Simulation summary

## NbSe2Cl2 (P-1), Ti on Se's site
r2SCAN+rVV10, against HSE06's band edges results
defect's donor level, below the conduction-band bottom: 0.96 eV
defect's acceptor level, above the valence-band top: 1.44 eV
defect's deepest level, from the nearer band edge: 0.92 eV